| formula | space group | theory | result |
|---|---|---|---|
| orthorhombic Mg₈B₅N₁₀I | Imma, #74 | r2SCAN shifted to the HSE06 gap | refractive index in the long-wavelength limit 1.81; optical dielectric constant 3.26; refractive index at 589 nm 1.84; long-wavelength birefringence 0.243; refractive-index anisotropy at 589 nm 0.259; ν_d 34 |
| orthorhombic FeI₃Br₄ | Imm2, #44 | r2SCAN+U+rVV10 shifted to the HSE06 gap | refractive index in the long-wavelength limit 2.26; optical dielectric constant 5.09; refractive index at 589 nm 2.72; long-wavelength birefringence 0.576; refractive-index anisotropy at 589 nm 1.010; threshold energy for direct absorption of 1 per micrometer 2.03 eV |